DFT results

- AuPdSbSn in P3m1: SevenNet-l3i5 (machine-learned potential) lowest zone-center optical phonon frequency (negative if imaginary) 39.16 cm⁻¹